At the r²SCAN level, La2IrSn3 (Cm) shows a real relative permittivity (n² − k²) at 633 nm of 1.8 and an imaginary permittivity ε″ at 633 nm of 21.
At the r²SCAN level, Zr6MoRh (I4/mmm) shows a real relative permittivity (n² − k²) at 633 nm of 2.0 and an imaginary permittivity ε″ at 633 nm of 26.
At the r²SCAN level, Y3IrGa3 (C2/m) shows a real relative permittivity (n² − k²) at 633 nm of 1.3 and an imaginary permittivity ε″ at 633 nm of 14.
At the r²SCAN level, HfNi2Al5 (I4/mmm) shows a real relative permittivity (n² − k²) at 633 nm of 2.7 and an imaginary permittivity ε″ at 633 nm of 21.
At the r²SCAN level, SrMgGaSn2 (I-4m2) shows a real relative permittivity (n² − k²) at 633 nm of 2.2 and an imaginary permittivity ε″ at 633 nm of 24.
At the r²SCAN level, Ba3Ga2Al3 (P63/mmc) shows a real relative permittivity (n² − k²) at 633 nm of 3.5 and an imaginary permittivity ε″ at 633 nm of 21.
According to r²SCAN, Sc6NiSb2 (P-62m) has a real relative permittivity (n² − k²) at 633 nm of 3.4 and an imaginary permittivity ε″ at 633 nm of 11.
At the r²SCAN level, La3In5 (Cmcm) shows a real relative permittivity (n² − k²) at 633 nm of -1.8 and an imaginary permittivity ε″ at 633 nm of 18.
According to r²SCAN, HfZrRh (I4mm) has a real relative permittivity (n² − k²) at 633 nm of 4.2 and an imaginary permittivity ε″ at 633 nm of 28.
According to r2SCAN+rVV10, In15Bi4Sb (P4/mmm) has a real relative permittivity (n² − k²) at 633 nm of -31 and an imaginary permittivity ε″ at 633 nm of 21.
At the r²SCAN level, Pd8Si2Sb (C2/m) shows a real relative permittivity (n² − k²) at 633 nm of -3.1 and an imaginary permittivity ε″ at 633 nm of 17.
According to r²SCAN, Zr3Pt (Cmcm) has a real relative permittivity (n² − k²) at 633 nm of -3.6 and an imaginary permittivity ε″ at 633 nm of 27.
According to r2SCAN+rVV10, CaLa2N (R-3m) has a real relative permittivity (n² − k²) at 633 nm of -4.5 and an imaginary permittivity ε″ at 633 nm of 6.6.
According to r²SCAN, ScPd2Si3 (C2/m) has a real relative permittivity (n² − k²) at 633 nm of 2.6 and an imaginary permittivity ε″ at 633 nm of 19.
At the r²SCAN level, BaAuInGa2 (Imm2) shows a real relative permittivity (n² − k²) at 633 nm of -6.7 and an imaginary permittivity ε″ at 633 nm of 16.
At the r²SCAN level, CoNi3 (Pmm2) shows a real relative permittivity (n² − k²) at 633 nm of -17 and an imaginary permittivity ε″ at 633 nm of 28.
According to r2SCAN+rVV10, EuOI (P4/nmm) has a real relative permittivity (n² − k²) at 633 nm of 3.6 and an imaginary permittivity ε″ at 633 nm of 0.36.
According to r²SCAN, BaCu9Si4 (I4/mcm) has a real relative permittivity (n² − k²) at 633 nm of 4.1 and an imaginary permittivity ε″ at 633 nm of 25.
According to r²SCAN, TaNb2Mo2 (Cmcm) has a real relative permittivity (n² − k²) at 633 nm of -4.3 and an imaginary permittivity ε″ at 633 nm of 24.
At the r²SCAN level, SrAuGa (Imm2) shows a real relative permittivity (n² − k²) at 633 nm of -1.2 and an imaginary permittivity ε″ at 633 nm of 17.
At the r²SCAN level, Ni3IrGa4 (I4/mmm) shows a real relative permittivity (n² − k²) at 633 nm of -0.61 and an imaginary permittivity ε″ at 633 nm of 12.
According to r²SCAN, Y5Ir4Sn (P4/mmm) has a real relative permittivity (n² − k²) at 633 nm of -6.4 and an imaginary permittivity ε″ at 633 nm of 12.
According to r²SCAN, Y4Rh2Ga (R-3m) has a real relative permittivity (n² − k²) at 633 nm of -0.67 and an imaginary permittivity ε″ at 633 nm of 11.
At the r²SCAN level, Ti2Fe3Sn (P63/mmc) shows a real relative permittivity (n² − k²) at 633 nm of -2.6 and an imaginary permittivity ε″ at 633 nm of 23.
According to r²SCAN, Sc8Ge3PTe4 (R-3m) has a real relative permittivity (n² − k²) at 633 nm of 4.9 and an imaginary permittivity ε″ at 633 nm of 15.
According to r²SCAN, Y2Fe3Ru (P63/mmc) has a real relative permittivity (n² − k²) at 633 nm of -1.6 and an imaginary permittivity ε″ at 633 nm of 21.
At the r²SCAN level, Ba2Ir3Al9 (Cmcm) shows a real relative permittivity (n² − k²) at 633 nm of 10 and an imaginary permittivity ε″ at 633 nm of 18.
At the r2SCAN+rVV10 level, Sn3Te2Se (P-3m1) shows a real relative permittivity (n² − k²) at 633 nm of -9.1 and an imaginary permittivity ε″ at 633 nm of 51.
At the r²SCAN level, Eu4N2HBr (R-3m) shows a real relative permittivity (n² − k²) at 633 nm of 4.5 and an imaginary permittivity ε″ at 633 nm of 1.8.
At the r²SCAN level, PdPtCu4 (F-43m) shows a real relative permittivity (n² − k²) at 633 nm of -11 and an imaginary permittivity ε″ at 633 nm of 28.
According to r²SCAN, YPdAuSi2 (I-4m2) has a real relative permittivity (n² − k²) at 633 nm of -0.81 and an imaginary permittivity ε″ at 633 nm of 15.
At the r²SCAN level, beta-PbO2 (P42/mnm) shows a real relative permittivity (n² − k²) at 633 nm of 5.7 and an imaginary permittivity ε″ at 633 nm of 2.8.